First-principles data

| Crystal | Space group | System | Method | Heat of solution of gallium on the germanium sublattice [eV] | Solution energy of Ga on the Ge site at saturation [eV] | ΔV per Ga-for-Ge substitution [Å3] |
|---|---|---|---|---|---|---|
| ZrGe2 (zirconium digermanide) | Fddd | isolated Ga solute atom | r²SCAN | 0.17 | 0.82 | 1.2 |